DFT results

Crystal & System & Functional & Remark & Result \\
\hline
amorphous In-Ga-Zn oxide (In:Ga:Zn = 4:1:1) & O atom (bonded to 3 In; 3.93 Å from the defect) at interstitial H (charge +1; as a hydroxyl; nearest metals In at 2.7 Å, In at 2.7 Å, In at 2.8 Å, In at 3.0 Å and In at 3.1 Å) & r2SCAN & such values missed their lab check; a learned potential made the glass; the structure isn't a minimum in HSE06; includes a lasting rearrangement of the glass & ¹⁷O QCC (C_Q) 5.54 MHz; asymmetry parameter η of the electric field gradient tensor 0.29 \\
SiCl4 adsorbed on GaN(0001), with H on three in four of the top Ga atoms & non-dissociative adsorption, θ = 0.95 nm⁻² & RPBE-D3//r²SCAN+rVV10 & not checked against measurements; the slab has an unscreened polarization field; at best metastable, as a reacted form is lower in r2SCAN+rVV10; a bond of the surface opens & adsorption energy (negative if bound) -0.56 eV \\
gaseous Me2SO2 & name: dimethyl sulfone & PBE0-D3(BJ)//ωB97X-D3(BJ) & - & IE_v 10.67 eV; ionization energy (adiabatic) 10.37 eV \\
the aqueous cleavage of the Ge-H bond of GeH(GeH3)2-H (a cluster model of germanium) by HCl & 3 further explicit waters, etchant at 1 mol/L, its parts already together, direct path with no adduct & LC-ωPBE-D3(BJ)/SMD//B3LYP-D4 & this method missed its lab check; the change with temperature is unreliable; ωB97M-V's barriers for Ge and SiGe are far above those from measured etch rates & common logarithm of the transition-state theory (TST) rate per bond per second with 1 molar pre-associated etchant at 80 °C -6.1 \\
indium- and molybdenum-doped TiO2 anatase (2 In and 1 Mo in place of titanium in 8 formula units) & lowest-energy configuration found, zero stress & HSE06 on r²SCAN+rVV10 geometries & the same calculation in r2SCAN+rVV10 missed its lab check; these methods wrongly put other TiO2 phases below rutile & relative phase energy E − E(rutile) -4.1 meV per formula unit \\
Cu3Au-type Cu3Pd & - & PBEsol + Boltzmann transport & the same calculation in r2SCAN missed its lab check & electron-phonon resistivity ρ_e-ph at T = 295 K 2.63 uOhm cm; electron-phonon resistivity ρ_e-ph at T = 373 K 3.37 uOhm cm; electron-phonon resistivity ρ_e-ph at T = 673 K 6.04 uOhm cm \\
amorphous SiO2 with a methylated surface, used as a model of SiOCH, having 2.8 Si-CH3 and 1.4 OH per square nanometer & reaction C2F3O2* + H2 → CF3COOH + H* at a full inhibitor layer of CF3COOH (bound by CF3COOH + OH* → C2O2F3* + H2O; 0.7 per nm²), 10 Pa gas pressure, 1.45 nm² cell & transition-state theory on r²SCAN+rVV10 & this method missed its lab check on layers' densities and losses; one patch of a glass that a learned potential made; the slab may have a lower form & Arrhenius activation energy of the surface reaction starting from the adsorbed state at 250 °C 1.81 eV; log₁₀ of the Arrhenius prefactor for the surface reaction starting from the adsorbed state, in s⁻¹, at 250 °C 9.1; log10 of the surface reaction rate constant relative to the adsorbed state, k in s⁻¹, T = 250 °C -8.4; log10 of the reverse rate constant in s⁻¹ at 250 °C 2.8; log10 γ (γ = reaction probability per collision) at 250 °C -20.5 \\
single W adatom on 1 ML pseudomorphic Al/Ru(0001) & - & RPBE & the same calculation in r2SCAN+rVV10 missed its lab check on metal adatoms; functionals disagree on its spin; the added element's arrangement is assumed & atomic adsorption energy with respect to the isolated atom (negative means binding) -3.616 eV \\
reaction Ru(acac)2(CO)2(g) + 6 Al(CH3CH(CH2)CH3)3(g) → RuAl6(s) + 2 CH3CCC(CH3)O(g) + 7 CH3CH(CH3)CH3(g) + 11 CH3C(CH2)CH3(g) + 2 CO(g) + H2(g) + 2 H2O(g) & acac: acetylacetonate & ωB97M-V with measured sublimation enthalpies and rev-vdW-DF2's formation energy of the solid & this method missed its lab check & ΔH_rxn(298 K) 5.94 eV \\
CH2CC(O)CHCCC* → CHCC(O)CHCCC* + H* on Ir(211) & - & harmonic transition-state theory on rev-vdW-DF2 & this method missed its lab check on barriers & log10 of the forward rate constant in s⁻¹ at 200 °C 5.2; log10 of the forward rate constant in s⁻¹ at 300 °C 6.6; log10 of the forward rate constant in s⁻¹ at 400 °C 7.6; base-10 logarithm of the per-site reverse rate constant in s⁻¹ at 300 °C and unit coverages 3.8 \\
hcp Ru(0001) under a thin melt-quenched Ta layer & layer of 26 atoms per nm², mean of 2 samples, 101 Å² surface cell & PBEsol + Boltzmann transport & the same calculation in r2SCAN missed its lab check; a learned potential made the layer; so thin a layer can crystallize, which makes the result depend on the cell & diffuse scattering fraction 1 - p (0 for specular scattering) 0.615; Δρ·d per surface, thick-film limit 4.42 μΩ cm nm \\
one Ir atom on defect-free freestanding single-layer 1T-HfS2 & as adsorbed, periodic sheet model with 48 atoms & HSE06+rVV10 on r²SCAN+rVV10 geometries & - & ε_HOMO relative to E_vac on the atom's side -6.19 eV; E_LUMO vs. vacuum level on the side with the atom -5.13 eV \\